With PBEsol on r2SCAN geometries, we obtain for substitutional Ni on the N site in zirconium nitride in Fm-3m (rich limits set by the pure elements or spontaneous vacancies, ignoring other compounds) (remark: not checked against measurements) an E_sol(Ni), Zr-rich, μ_Ni = E_bulk(Ni) of 1.50 eV and an E_sol(Ni), N-rich, μ_Ni = E_bulk(Ni) of 4.47 eV.
With PBEsol on r2SCAN geometries, we obtain for interstitial Ru in amorphous Ta3N5 (charge +2, Fermi level at mid-gap, mean over cells' lowest sites) (remark: not checked against measurements; a learned potential made the glass; the glass settled further in some cells) a solution energy referenced to bulk Ru of -0.59 eV and an insertion energy relative to an isolated Ru atom of -8.36 eV.
Calculations on W on Ni's site in NiAl in Pm-3m (rich limits set by the pure elements or spontaneous vacancies, ignoring other compounds) with r²SCAN (remark: not checked against measurements) yield an E_sol(W), Ni-rich, μ_W = E_bulk(W) of 2.69 eV and an E_sol(W), Al-rich, μ_W = E_bulk(W) of 1.63 eV.
With RPBE on r2SCAN geometries, we obtain for interstitial Hf in amorphous TaN (relaxed from the largest voids, mean over sites) (remark: not checked against measurements; a learned potential made the glass) a solution energy referenced to bulk Hf of -0.54 eV.
With PBEsol on r2SCAN geometries, we obtain for substitutional Pd on the Al site in ruthenium aluminide in Pm-3m (remark: not checked against measurements) a defect formation energy of dissolved Pd, chemical potentials fixed by bulk Pd and bulk Al of 2.16 eV.
With PBEsol on r2SCAN geometries, we obtain for an extra Ir atom in amorphous TaN (relaxed from the largest voids, mean over sites) (remark: not checked against measurements; a learned potential made the glass; the glass settled further at some sites) a solution energy referenced to bulk Ir of 0.51 eV.
Calculations on an extra Ir atom in amorphous Ru50Ta50 (relaxed from the largest voids, mean over sites) with r²SCAN (remark: not checked against measurements; a learned potential made the glass) yield a solution energy referenced to bulk Ir of -0.21 eV and an E_sol at the TS of the minimum-barrier hop (vs. bulk Ir) of 0.82 eV.
Calculations on Mg on W's site in WC in P-6m2 with optB86b-vdW on r2SCAN geometries (remark: not checked against measurements; may not be converged with the cell's size) yield a defect formation energy of dissolved Mg, chemical potentials fixed by bulk Mg and bulk W of 4.00 eV.
With RPBE on rescaled r2SCAN geometries, we obtain for S at a vacancy trap site in palladium in Fm-3m (S next to 8 Pd, including the vacancy's formation, S taken from S2 gas) (remark: not checked against measurements; run without spin, though r2SCAN would give the crystal moments) a solution energy without ZPE correction of -0.26 eV and a dissolution energy with r2SCAN zero-point correction of -0.25 eV.
With r2SCAN+rVV10 on r2SCAN geometries, we obtain for an extra Ru atom in organosilicate glass (SiCOH) with CH2 as a quarter of its bridges (charge +2, Fermi level at mid-gap, mean over cells' lowest sites) (remark: not checked against measurements; the glass is a bond-switching model) a solution energy referenced to bulk Ru of 7.46 eV and an insertion energy relative to an isolated Ru atom of 0.79 eV.
With HSE06 on r2SCAN geometries, we obtain for interstitial Mo in amorphous Zr2Al2O7 (charge +6, Fermi level at mid-gap, mean over cells' lowest sites) (remark: not checked against measurements; a learned potential made the glass) an insertion energy relative to an isolated Mo atom of -2.24 eV.
Calculations on an interstitial P atom in titanium disilicide in Fddd (most stable site, P taken from P2 gas) with r2SCAN+rVV10 on rescaled r2SCAN geometries (remark: not checked against measurements; a lower, broken-up form of the interstitial isn't counted) yield a solution energy without ZPE correction of 1.09 eV and a dissolution energy with r2SCAN zero-point correction of 1.12 eV.
Calculations on one H2O molecule in Si-rich hydrogenated amorphous silicon nitride (a-SiN:H, 13 at.% H, Si52N56H16 supercell) (at one cell's lowest site, centred 2.32 Å from the nearest atom of the undisturbed glass, closest contact H to N 1.83 Å) with PBE0-D3(BJ) on r2SCAN+rVV10 geometries (remark: not checked against measurements; the glass is a bond-switching model; for the intact gas, which may also react with the glass) yield an incorporation energy E_inc (free-gas reference, negative means bound) of -0.56 eV.
Calculations on interstitial Na in amorphous Al2SiO5 (charge +1, Fermi level at mid-gap, mean over cells' lowest sites) with HSE06 on r2SCAN geometries (remark: not checked against measurements; a learned potential made the glass) yield an insertion energy relative to an isolated Na atom of -3.52 eV.
Calculations on interstitial Ga in amorphous Ti42C17N41 (relaxed from the largest voids, mean over sites) with RPBE on r2SCAN geometries (remark: not checked against measurements; a learned potential made the glass) yield a solution energy referenced to bulk Ga of 0.96 eV.
With r2SCAN+rVV10 on rescaled r2SCAN geometries, we obtain for one H atom captured by the Au monovacancy in purple plague in Fm-3m (H next to 4 Al, including the vacancy's formation, H taken from H2 gas, removed Au referred to the pure element) (remark: not checked against measurements) a solution energy without ZPE correction of 3.14 eV and a dissolution energy with r2SCAN zero-point correction of 3.09 eV.